formula & space group & case & theory & remark & result \\
\hline
alpha-quartz SiO₂ & P3₂21 & substitutional phosphorus impurity at the silicon site paired with a substitutional magnesium impurity at the silicon site (P(Si)–Mg(Si)), net spin 1 μB at charge -2 and 0 μB at charge -3 & HISS & one charge is never the lowest (negative U); the pair isn't bound at some charges; an unsure charge correction; this method missed its lab check & ε(-2/-3) − E_v 7.48 eV; E_c − ε(-2/-3) 1.50 eV \\
monoclinic ZrO₂ & P2₁/c & substitutional germanium impurity at the zirconium site paired with a substitutional gallium impurity at the zirconium site (Ge(Zr)–Ga(Zr)), charge -1 & DFT (r2SCAN) & - & Bader charge on a single O atom at 1.2 Å from the defect centre -1.30 e; mean Bader charge on 2 O atoms at 2.1 Å from the defect centre -1.29 e; Bader charge on a single O atom at 2.4 Å from the defect centre -1.29 e; Bader charge on a single O atom at 2.7 Å from the defect centre -1.34 e; mean Bader charge on 2 O atoms at 2.9 Å from the defect centre -1.34 e; Bader charge on a single Zr atom at 3.0 Å from the defect centre 2.67 e \\
C on O's site with added H near the interface of amorphous Al2O3 on amorphous In3GaZn2O8 & - & 2.3 Å into the amorphous In3GaZn2O8 from interface 1 & hybrid DFT (HSE06) & one site in one model & total spin magnetic moment (q = -1) 0.00 μ_B \\
gaseous InC7H17O2 in the saturated vapor over solid In2(mmp)2(Me)4 & - & molecular crystal, space group P21/c, 2 formula units per primitive cell & r2SCAN-D4//rev-vdW-DF2 & the same calculation in rev-vdW-DF2 missed its lab check on differences between like compounds; melting and decomposition are ignored; this method overstates metal-organics' vapor pressures, on average over tenfold & mole fraction at the temperature giving a vapor pressure of 1 Torr 9.5e-07 \\